Q: What does MACE-MPA-0+D3(BJ) (machine-learned potential) give for La4N2O3 in Pnnm?
A: The formation energy is -2.62 eV per atom.

Task: estimate the SevenNet-l3i5 (machine-learned potential) result for MgSc6HfO12 in C2.
Answer: formation energy -3.28 eV per atom